Crystal, Symmetry, Method, Plasma frequency [eV], rms band velocity at the Fermi level [×10⁵ m/s], ρ·λ [×10⁻¹⁶ Ω m²], Minimum plasma energy ħω_p [eV], Maximum plasma frequency [eV], ρλ product along the best axis [×10⁻¹⁶ Ω m²]
LiO20Pa9, "P-1, #2", r2SCAN, 0.71, 0.82, 87.9, 0.58, 0.87, 63.0